{"compound": "monoclinic Ba2CuMo2F14", "space_group": "No. 15", "method": "r2SCAN+U", "electric field gradient Vzz at Ba [×10²¹ V/m²]": -7.71, "Ba-site field-gradient asymmetry parameter": 0.52, "unsigned quadrupole coupling constant (QCC) of Ba [MHz]": 44.0, "highest pure quadrupole resonance frequency of barium [MHz]": 23.0, "electric field gradient Vzz at Cu [×10²¹ V/m²]": -13.8, "Cu-site field-gradient asymmetry parameter": 0.15}
{"compound": "monoclinic Ag4BiF7", "space_group": "No. 12", "method": "r2SCAN+rVV10", "electric field gradient Vzz at Bi [×10²¹ V/m²]": 15.6, "Bi-site field-gradient asymmetry parameter": 0.79, "unsigned quadrupole coupling constant (QCC) of Bi [MHz]": 159, "highest pure quadrupole resonance frequency of bismuth [MHz]": 25.1}
{"compound": "triclinic Li3Cr2(PO4)2F2", "space_group": "No. 2", "method": "r2SCAN+U", "electric field gradient Vzz at P [×10²¹ V/m²]": -0.71, "P-site field-gradient asymmetry parameter": 0.43, "electric field gradient Vzz at F [×10²¹ V/m²]": 7.56, "F-site field-gradient asymmetry parameter": 0.51}
{"compound": "tetragonal PrCoSb2", "space_group": "No. 129", "method": "r²SCAN", "electric field gradient Vzz at Co [×10²¹ V/m²]": 2.09, "Co-site field-gradient asymmetry parameter": 0.96, "unsigned quadrupole coupling constant (QCC) of Co [MHz]": 21.3, "highest pure quadrupole resonance frequency of cobalt [MHz]": 4.10}
{"compound": "trigonal TaCo3Ga2", "space_group": "No. 164", "method": "r²SCAN", "electric field gradient Vzz at Ta [×10²¹ V/m²]": 0.94, "Ta-site field-gradient asymmetry parameter": 0.00, "unsigned quadrupole coupling constant (QCC) of Ta [MHz]": 72.0, "highest pure quadrupole resonance frequency of tantalum [MHz]": 15.4, "electric field gradient Vzz at Ga [×10²¹ V/m²]": 0.54, "Ga-site field-gradient asymmetry parameter": 0.00}
{"compound": "tetragonal SrMgRu2Ge2", "space_group": "No. 99", "method": "r²SCAN", "electric field gradient Vzz at Sr [×10²¹ V/m²]": -4.47, "Sr-site field-gradient asymmetry parameter": 0.00, "unsigned quadrupole coupling constant (QCC) of Sr [MHz]": 32.9, "highest pure quadrupole resonance frequency of strontium [MHz]": 5.49, "electric field gradient Vzz at Mg [×10²¹ V/m²]": -0.24, "Mg-site field-gradient asymmetry parameter": 0.00}
{"compound": "rhombohedral Y2Pt6ZnB", "space_group": "No. 166", "method": "r²SCAN", "electric field gradient Vzz at Y [×10²¹ V/m²]": 4.18, "Y-site field-gradient asymmetry parameter": 0.00, "electric field gradient Vzz at Zn [×10²¹ V/m²]": -9.62, "Zn-site field-gradient asymmetry parameter": 0.00, "unsigned quadrupole coupling constant (QCC) of Zn [MHz]": 28.4, "highest pure quadrupole resonance frequency of zinc [MHz]": 8.52}
{"compound": "tetragonal Hf2PdAl", "space_group": "No. 129", "method": "r²SCAN", "electric field gradient Vzz at Pd [×10²¹ V/m²]": 1.85, "Pd-site field-gradient asymmetry parameter": 0.00, "unsigned quadrupole coupling constant (QCC) of Pd [MHz]": 29.6, "highest pure quadrupole resonance frequency of palladium [MHz]": 8.87, "electric field gradient Vzz at Al [×10²¹ V/m²]": 0.89, "Al-site field-gradient asymmetry parameter": 0.00}
{"compound": "tetragonal BaMgPt2Sn", "space_group": "No. 119", "method": "r²SCAN", "electric field gradient Vzz at Ba [×10²¹ V/m²]": 10.1, "Ba-site field-gradient asymmetry parameter": 0.00, "unsigned quadrupole coupling constant (QCC) of Ba [MHz]": 57.5, "highest pure quadrupole resonance frequency of barium [MHz]": 28.8, "electric field gradient Vzz at Mg [×10²¹ V/m²]": 0.69, "Mg-site field-gradient asymmetry parameter": 0.00}
{"compound": "Y4Ag2InAl", "space_group": "R-3m", "method": "r²SCAN", "electric field gradient Vzz at Ag [×10²¹ V/m²]": 0.28, "Ag-site field-gradient asymmetry parameter": 0.00, "electric field gradient Vzz at In [×10²¹ V/m²]": 0.92, "In-site field-gradient asymmetry parameter": 0.00, "unsigned quadrupole coupling constant (QCC) of In [MHz]": 17.2, "highest pure quadrupole resonance frequency of indium [MHz]": 2.87}
{"compound": "NiAsF", "space_group": "P21", "method": "r²SCAN", "electric field gradient Vzz at Ni [×10²¹ V/m²]": 3.84, "Ni-site field-gradient asymmetry parameter": 0.85, "unsigned quadrupole coupling constant (QCC) of Ni [MHz]": 15.1, "highest pure quadrupole resonance frequency of nickel [MHz]": 8.39, "electric field gradient Vzz at As [×10²¹ V/m²]": -18.3, "As-site field-gradient asymmetry parameter": 0.94}
{"compound": "hexagonal Rb3V2Br9", "space_group": "No. 194", "method": "r2SCAN+U+rVV10", "electric field gradient Vzz at V [×10²¹ V/m²]": 7.06, "V-site field-gradient asymmetry parameter": 0.00, "unsigned quadrupole coupling constant (QCC) of V [MHz]": 8.88, "highest pure quadrupole resonance frequency of vanadium [MHz]": 1.90}
{"compound": "rhombohedral K4LiPa3Se8", "space_group": "No. 166", "method": "r2SCAN+rVV10", "electric field gradient Vzz at Li [×10²¹ V/m²]": 0.01}
{"compound": "Ti5Mo4Pd", "space_group": "P4/mmm", "method": "r²SCAN", "electric field gradient Vzz at Pd [×10²¹ V/m²]": -8.51, "Pd-site field-gradient asymmetry parameter": 0.00, "unsigned quadrupole coupling constant (QCC) of Pd [MHz]": 136, "highest pure quadrupole resonance frequency of palladium [MHz]": 40.7}
{"compound": "Sr2CeYCu2RuO10", "space_group": "I4mm", "method": "r2SCAN+U", "electric field gradient Vzz at Y [×10²¹ V/m²]": -0.58, "Y-site field-gradient asymmetry parameter": 0.00, "electric field gradient Vzz at Ru [×10²¹ V/m²]": -12.1, "Ru-site field-gradient asymmetry parameter": 0.00, "unsigned quadrupole coupling constant (QCC) of Ru [MHz]": 134, "highest pure quadrupole resonance frequency of ruthenium [MHz]": 40.3}
{"compound": "rhombohedral Sc3HfCu4", "space_group": "No. 166", "method": "r²SCAN", "electric field gradient Vzz at Hf [×10²¹ V/m²]": -0.81, "Hf-site field-gradient asymmetry parameter": 0.00, "unsigned quadrupole coupling constant (QCC) of Hf [MHz]": 65.7, "highest pure quadrupole resonance frequency of hafnium [MHz]": 14.1}